A neutral Y monovacancy in a sheet of YHSe$_2$ (cell size N$_{atoms}$ = 32) was studied in TASK, where its net spin magnetization integrated over the cell equals 1 μB and its highest spin moment of any atom equals 0.164 μB.
Within r2SCAN, CaMgP (I4/mmm, tetragonal) is found to have a computed bandgap of 0.00 eV.
Within PET-MAD-S 1.6 (machine-learned potential), BaAuAgGe$_2$ (I-4m2, tetragonal) is found to have a ΔH$_f$ of -0.45 eV/atom.
Within HSE06, an Ag-on-Zn substitution in ZnAl$_2$Se$_3$Te (P1, triclinic) (substituted fraction x = 1/5) is found to have a substitution energy of 1.95 eV.
Within r²SCAN+D3(BJ), the (11-20) surface plane of SrMgGa$_4$ (P-6m2, hexagonal) (11.0 Å thick) is found to have a specific surface energy of 0.93 J/m².
Within HSEsol+SOC, the (100) surface of Cu2HgSiS4 (I-42m) (5.4 Å film) is found to have a computed bandgap of 1.77 eV.
CaAuInGa (Cmc2$_1$, orthorhombic) was studied in PET-OMat-S (machine-learned potential), where its K$_0$ equals 56 GPa.
Within HSEsol, CuSn$_2$ (Pnma, orthorhombic) is found to have a computed bandgap of 0.00 eV.
Neutral In on the Ga site in ZrIn$_2$Ga (P4/mmm, tetragonal) (32-atom supercell, referenced to the pure elements) was studied in PBEsol, where its E$_{form}$ equals 0.37 eV.
Within HSE06, the (110) surface plane of Mn$_2$FeSn (F-43m, cubic) (6.3 Å thick) is found to have a vacuum work function of 4.17 eV.
A film, in (100) orientation, of MgPt$_2$In (t$_{film}$ ≈ 8 Å, surface ∥ parent {110}_tet) was studied in HSE06, where its vacuum work function equals 4.10 eV.
The (001) surface plane of Ni$_4$Al (Imma, orthorhombic) (5.9 Å thick) was studied in HSE06, where its computed bandgap equals 0.00 eV.
Within PBEsol, Ni$_4$Al$_2$Si$_5$Ge (P1, triclinic) is found to have a density of states N(E) averaged over approximately E$_F$ ± 0.4 eV of 0.214 states/eV per atom and an E$_{mix}$ (ref. Ni$_2$AlGe$_3$ and Ni$_2$AlSi$_3$, both C2221) of 4.158 meV per atom.
The (110) surface plane of La$_4$As$_2$TeS (Imma, orthorhombic) (15.3 Å thick) was studied in PBEsol, where its vacuum work function equals 2.94 eV.
The (010) surface plane of RbCdGeAs$_2$ (P-1, triclinic) (15.6 Å thick) was studied in HISS, where its IP equals 4.16 eV.
Within r²SCAN+D3(BJ), the (0001) surface plane of CaSn$_2$Bi$_2$ (R-3m, rhombohedral) (8.9 Å thick) is found to have an IP of 4.02 eV.
HfZr2Au (P4/mmm) was studied in SevenNet-l3i5 (machine-learned potential), where its volume per atom equals 21.5 Å^3/atom.
Within HISS, a neutral B monovacancy (next to 3 As and 1 Sb) in B$_6$P$_2$AsSb$_3$ (P3m1, trigonal) (cell size N$_{atoms}$ = 48) (remark: doubtful) is found to have a net spin magnetization integrated over the cell of 0.500 μB and a highest spin moment of any atom of 0.040 μB.
Within rMS-RPBEl, NbPt$_8$ (I4/mmm, tetragonal) (remark: doubtful: it includes the strain energy of another functional's geometry) is found to have a ΔH$_f$ of -0.41 eV/atom.
Within HSE06, the (11-20) surface plane of CaLaNi$_4$Ge$_2$ (P-6m2, hexagonal) (6.1 Å thick) (remark: doubtful) is found to have a density of states N(E) averaged over approximately E$_F$ ± 0.2 eV of 0.448 states/eV per atom.
Within BEEF-vdW, LaPd$_4$Al (Cmmm, orthorhombic) is found to have a density of states N(E) averaged over approximately E$_F$ ± 0.4 eV of 0.367 states/eV per atom.
Measurements on bulk Ti2Rh (phase not stated) find a band gap of 0 eV (a metal, no gap). Within HSE06, the (001) surface plane of Ti$_2$Rh (Cmcm, orthorhombic) (4.3 Å thick) is found to have a computed bandgap of 0.00 eV.
Within HSE06, a La-on-Y substitution (site 3 of 3) in Mg$_4$Y$_5$Ag (P4/mmm, tetragonal) (substituted fraction x = 1/20) (remark: doubtful: it includes the strain energy of another functional's geometry) is found to have a substitution energy of 0.10 eV.
Within r2SCAN, IrIn$_2$ (I4/mcm, tetragonal) is found to have a volume per atom of 20.2 Å^3/atom.